Calculated properties

formula, symmetry, case, method, result
Pd8TeSe2, C2/m, -, DFT (r2SCAN), minimum Pd–Se interatomic distance 2.47 Å; minimum Pd–Te interatomic distance 2.68 Å
Fe2Sn13, "P-1, no. 2", Sn-119 Mossbauer data, DFT (r2SCAN), average Mössbauer isomer shift (IS) referenced to CaSnO3 or SnO2 2.36 mm/s